Simulation summary

Within DFT-PBEsol, Hf₂MnN [Cmcm] is found to have a bulk modulus B_0 of 137 GPa.

Within rVV10, Sb₄O₂S₂TeSe [Cm] is found to have a bulk modulus B_0 of 27 GPa.

WMoS2Se2 [P-6m2] was studied in BEEF-vdW, where its bulk modulus B_0 equals 36 GPa.

HfOHI [R3̄m] was studied in rVV10, where its bulk modulus B_0 equals 55 GPa.

Within MACE-MPA-0 (machine-learned potential), Li₂BaCaP₂ [P3̄m1] is found to have a bulk modulus B_0 of 48 GPa.

Within DFT-PBEsol, Mg₂CuInSe₄ [Cm] is found to have a bulk modulus B_0 of 53 GPa.

HfTa₂CN₂ [I4mm] was studied in MACE-MPA-0 (machine-learned potential), where its bulk modulus B_0 equals 323 GPa.

HfCuAl5 [P4/mmm] was studied in DFT-PBEsol, where its bulk modulus B_0 equals 105 GPa.

Ir₇Rh₂ [P3̄1m] was studied in MACE-MPA-0 (machine-learned potential), where its bulk modulus B_0 equals 408 GPa.

YLuTa2O8 [C2] was studied in DFT-PBEsol, where its bulk modulus B_0 equals 168 GPa.

Within DFT-PBEsol, WGeSi [C2/c] is found to have a bulk modulus B_0 of 209 GPa.

Within DFT-PBEsol, V₃Mo₂Pd [P4/mmm] is found to have a bulk modulus B_0 of 226 GPa.